Simulation summary

1. amorphous multicomponent oxide with In, Ga and Zn cations in a mole ratio of 2:1:3, O atom (bonded to 2 In, 1 Ga and 1 Zn; 3.90 Å from the defect) at interstitial H (charge -1; as H on metal; nearest metals Ga at 1.6 Å, In at 2.1 Å, In at 2.9 Å, Zn at 3.4 Å and Ga at 3.7 Å): HSE06 on r2SCAN geometries (remark: such values missed their lab check; a learned potential made the glass; usually not the lowest form at this charge; includes a lasting rearrangement of the glass; the sign means little, as η is near 1) quadrupole coupling C_Q of ¹⁷O -2.41 MHz
2. reaction NH3* + O* → NH2* + OH* on Ir(111) precovered with 6.8 CN per nm², 1.03 nm² surface supercell: r2SCAN+rVV10//rev-vdW-DF2 (remark: the same calculation in rev-vdW-DF2 missed its lab check on clean surfaces' barriers; the layer rearranges into a higher form than its reference, and a lower one may exist; the search may have missed a lower arrangement of the layer) activation barrier from the separately adsorbed reactants 1.50 eV, reverse activation barrier from the separately adsorbed products 0.69 eV, energy of the transition state less that on the clean surface, both relative to the gas 0.51 eV
3. reconstructed, initially unterminated m-HfO$_2$(001) with 2 Br substituting for each O (2.8 per nm²), recoil ejection of HfBr2 from the surface, outward-normal kick to the whole HfBr$_2$ group incl. shared ligands, 3 Hf-O and 2 Br-Hf bonds to the surface, Hf 2.47 Å below the highest atom, 1.06 nm² cell, 0 K: r²SCAN mean Bader charge of the O bonded to it (before the kick) -1.26 e
4. monoclinic gallium(III) oxide, iron-for-gallium substitution, charge -1, spin 2, on the Ga site with 6 O at a mean 2.00 Å, about Cs symmetry, nucleus: Fe with 6 O at 2.01 to 2.22 Å, part of the defect and with the most spin: HSE (remark: transition-metal guests' couplings missed their lab check; the orbital term is left out, and may be large) isotropic ⁵⁷Fe hyperfine coupling a -21.6 MHz, axial ⁵⁷Fe hyperfine coupling b (A∥ = a + 2b) 5.70 MHz
5. low-density amorphous InGaZnO$_4$ (4.75 g/cm³), mean spectrum of 8 random O atoms, sample 5, generated by quenching, no defect introduced, smeared by 1 eV, energy axis anchored to the peak position measured for ZnO: LAK with a full core hole on r2SCAN geometries (remark: not checked against measurements; a learned potential made the glass) peak cross-section of the O K-edge absorption (the only peak) 1.08 Mb
6. Si vacancy with added 2 H near the interface of HfO2/SiO2 on Si(001), in the silicon, 3.0 Å away from interface 1 with SiO$_2$, top (001) face: r²SCAN (remark: one site in one model; not checked against measurements) binding energy (positive if bound) relative to 2 free H atoms (charge -2 before and after) 5.81 eV, binding energy (positive if bound) relative to 2 free H atoms (Fermi level at the CBM of Si) 6.06 eV
7. gas-phase formation of NiHCl and SiCl(CH$_3$)$_3$ from NiCl$_2$ and SiH(CH$_3$)$_3$ via ligand exchange: r2SCAN-D4//ωB97X-D3(BJ) (remark: not checked against measurements) reaction enthalpy at 298 K 42.7 kJ/mol
8. otherwise Cl-passivated Si(001)-(2 × 1) surface, reaction SnCl2(g) → SnCl2* (addition to dangling bonds; the Sn atom bridges the two sites) at the two atoms of one dimer (bare Ge and bare Ge), 2.36 nm² surface cell: HSE06-D3(BJ)//r2SCAN+rVV10 (remark: not checked against measurements; one of the step's bonds has already formed) adsorption energy before reaction (negative if bound) -1.08 eV
9. α-quartz SiO$_2$(10-10) (7.6 vicinal silanols nm⁻²), reaction O-H* + AlMe3 → O-AlMe2* + CH4 (first ligand exchange), surface cell area 1.31 nm²: transition-state theory on ωB97M-V//r2SCAN+rVV10 (remark: r2SCAN+rVV10 missed its lab check on barriers) log10 of the rate constant of crossing the barrier in s⁻¹ (from the adsorbed state, 400 °C) 8.6
10. amorphous Si3N4 with 4.3 NH2 and 4.3 NH per nm², etch step (*N)3Si(OH) + H2O(g) + H2O(g) → (*N)2Si(OH)2 + *NH + H2O(g) (H2O breaking the Si-N back bond, with a second H2O as the proton's relay), at the Si that starts bonded to O at 1.65, N at 1.74, N at 1.75 and N at 1.77 Å, whose 1.75 Å bond breaks, 1.16 nm² cell: r2SCAN+rVV10 (remark: its edge-sharing tetrahedra may be unusually reactive; one patch of a glass that a learned potential made; one site of one small amorphous model; the surface is metastable, as it has a lower form) zero-point correction to the reaction energy (from the separated reactants to the separated products) 0.12 eV
11. 4H-silicon carbide (space group P6$_3$mc, #186), pair made of a fluorine interstitial and a fluorine-for-carbon substitution, at the k site of C, total magnetic moment 1 μ_B for q = +1 and 0 μ_B for q = 0: DD-r2SCAN (remark: such values missed their lab check) emission width at 0 K (electron capture at charge +1) 0.27 eV, emission width at 0 K (hole capture at charge 0) 0.28 eV
12. near-interfacial V_O in an amorphous La$_2$O$_3$/SiO$_2$ bilayer, both layers amorphous, 5.9 Å into the amorphous SiO2 from interface 1, total charge 0, reaction: Si-Si + H2O → Si-OH + H-Si: r²SCAN (remark: one path at one site in one model; only H's modes are counted; not checked against measurements) zero-point correction to the forward barrier (with hydrogen) -0.151 eV, zero-point correction to the forward barrier (with deuterium) -0.107 eV, zero-point correction to the reverse barrier (with hydrogen) -0.090 eV, zero-point correction to the reverse barrier (with deuterium) -0.064 eV, zero-point correction to the reaction energy (with hydrogen) -0.061 eV, zero-point correction to the reaction energy (with deuterium) -0.043 eV
13. decomposition of surface-bound Si$_2$H$_6$ to surface-bound SiH$_3$SiH$_2$ and H on Rh(211) with 5.6 coadsorbed Cl atoms per nm², 1.07 nm² surface supercell: rev-vdW-DF2 (remark: this method missed its lab check on clean surfaces' barriers; a bond is so stretched that an adsorbate may be little more than its pieces; an adsorbed state may be short-lived; the saddle has no imaginary mode on a rigid slab; the saddle is mainly another motion than the bond's breaking) reverse activation barrier from the separately adsorbed products 2.12 eV
14. gaseous Se(tBu)2, name: bis(tert-butyl)selenium: G0W0@ωB97X-D3(BJ)//ωB97X-D3(BJ) binding energy of occupied level 7 (counted from the highest, with levels of like energy grouped) 13.6 eV, binding energy of occupied level 8 (counted from the highest, with levels of like energy grouped) 13.9 eV, binding energy of occupied level 9 (counted from the highest, with levels of like energy grouped) 14.8 eV, binding energy of occupied level 10 (counted from the highest, with levels of like energy grouped) 15.2 eV, binding energy of occupied level 11 (counted from the highest, with levels of like energy grouped) 15.6 eV, binding energy of occupied level 12 (counted from the highest, with levels of like energy grouped) 17.5 eV
15. post-reaction complex for the gas-phase ligand metathesis RuHCl(CO)$_3$ + SiH$_4$ → RuH$_2$(CO)$_3$ + SiH$_3$Cl, in the singlet electronic state: PBE0-D3(BJ)//ωB97X-D3(BJ) (remark: not checked against measurements) enthalpy at 298 K relative to the separated reactants -100.0 kJ/mol
16. zincblende gallium arsenide, pair made of a gallium-on-arsenic antisite and a carbon-for-arsenic substitution, charge +1, Cs symmetry, local vibrational mode: the 3rd highest of 3, mainly a stretch of Ga-C: r²SCAN (remark: the structure may be metastable in r2SCAN; the ground state's spin is unsure) harmonic wavenumber 542 cm-1, harmonic wavenumber (64-site cell, one k-point) 561 cm-1, harmonic wavenumber (¹³C in place of ¹²C at the defect's C) 522 cm-1
17. Si dangling bond (backed by two Si and one Ge) with added F near the interface of nitrided SiO2 on Si0.75Ge0.25(110) strained to Si, at a depth of 1.0 Å in the Si$_{0.75}$Ge$_{0.25}$ from interface 2: HSE (remark: one site in one model; the site was built around H, so may be tight; a lower structure may be missing; not checked against measurements) binding energy (positive if bound) relative to a free F atom (charge 0 before and after) 5.60 eV, binding energy (positive if bound) relative to a free F atom (Fermi level at the VBM of Si0.75Ge0.25) 5.60 eV, binding energy (positive if bound) relative to a free F atom (Fermi level at mid-gap of Si0.75Ge0.25) 5.60 eV, binding energy (positive if bound) relative to a free F atom (Fermi level at the CBM of Si0.75Ge0.25) 5.35 eV
18. SiH$_4$* → SiH$_3$* + H* on Cl-precovered, Si-terminated Mo$_3$Si(110) (8.9 Cl/nm²), 1.35 nm² surface supercell: rev-vdW-DF2 (remark: the layer rearranges into a higher form than its reference, and a lower one may exist) Si-H distance in the transition state (breaking bond) 2.28 Å, magnitude of the transition state's imaginary frequency (rigid slab) 512 cm-1, net Bader charge on the adsorbate in the transition state -0.45 e, zero-point correction to the forward barrier -0.04 eV
19. bromine-covered silicon (001) 2×1 surface, neutral S atom on Si's site, surface cell area 2.36 nm²: r2SCAN+rVV10 mean length of the S atom's bonds to the host (in the third atomic layer (between the dimer rows)) 2.33 Å, mean length of the S atom's bonds to the host (in the fourth atomic layer (between the dimer rows)) 2.48 Å, mean length of the S atom's bonds to the host (in the fourth atomic layer (under a dimer row)) 2.43 Å, mean length of the S atom's bonds to the host (in the sixth atomic layer) 2.46 Å, mean length of the S atom's bonds to the host (in the ninth atomic layer) 2.46 Å, mean length of the S atom's bonds to the host (in the top atomic layer, without that site's Br) 2.32 Å
20. tin substituting for copper at the coincidence interface of Al-terminated θ-phase CuAl$_2$(001) with TiN(001), 0.72 nm² of interface per solute atom, surface cell ratio 1:4, relative rotation 0°, residual TiN strain 0.3% / 0.3%: GGA-PBEsol (remark: the same calculation in r2SCAN missed its lab check; an idealized interface, with no sites tried inside the TiN) Rice-Wang change in the work of separation per solute atom (negative if embrittling) (solute on the CuAl2 fracture surface) -1.43 eV
21. Ge-doped GaSb (F-43m, 2.7×10²⁰ cm⁻³, 1.56% of Sb sites substituted), without spin-orbit coupling, r2SCAN+rVV10 cell size and shape kept as before doping, periodically spaced neutral dopants: LAK on r2SCAN geometries (remark: the same calculation in HSE06 missed its lab check) rise of the absorption edge (undoped host with as many holes in rigid bands) 0.319 eV, optical effective mass (undoped host with as many holes in rigid bands) 0.310 m_e, unscreened plasma energy (undoped host with as many holes in rigid bands) 1.10 eV
22. In-Ga-O in the amorphous phase (In:Ga at. ratio 2:1), O atom (bonded to 3 In and 1 Ga; 2.90 Å from the defect) at an O vacancy holding one H (charge -1; as H on metal; the missing O was bonded to 2 In and 2 Ga; nearest metals In at 1.9 Å, Ga at 2.1 Å, In at 2.2 Å, Ga at 2.3 Å and Ga at 3.4 Å): LAK on r2SCAN geometries (remark: such values missed their lab check; a learned potential made the glass; it may ionize in a larger cell; metals trap two of the electrons, and in HSE06 such forms are almost never as stable as charge +1; includes a lasting rearrangement of the glass) quadrupole coupling C_Q of ¹⁷O -2.78 MHz
23. zincblende gallium phosphide (space group F-43m, #216), carbon interstitial, q = +1, 1 unpaired spin, defect density 1e20 cm⁻³, RTA at 300 K without phonon-carrier scattering: HSE06 (partly with r2SCAN force constants) + T-matrix and Boltzmann transport (remark: the same calculation in r2SCAN missed its lab check on dopants that give free carriers; the defect's scattering is probably a little low; leaves out scattering by the defect's spin or reorientation; from a small supercell, whose images affect the defect strongly) phonon frequency (below which 50% of the heat is carried) 1.4 THz, phonon mean free path (below which 50% of the heat is carried) 580 nm
24. Ga-Zn-O in the amorphous phase (Ga:Zn at. ratio 5:1), Ga atom (with a share of the trapped electrons; neighbours O at 1.87, 1.89 and 1.94 Å; nearest metal Ga at 2.40 Å; 1.61 Å from the defect) at an O vacancy (charge 0; the missing O was bonded to 2 Ga and 1 Zn; nearest metals Ga at 1.6 Å, Ga at 1.7 Å, Zn at 2.6 Å, Ga at 3.0 Å and Ga at 3.3 Å): r²SCAN (remark: not checked against measurements; a learned potential made the glass; with the core hole its sign may differ) initial-state Ga 1s binding-energy shift (relative to its element's mean in the defect-free film) 0.11 eV, initial-state Ga 1s binding-energy shift (relative to the same atom without the defect) -0.03 eV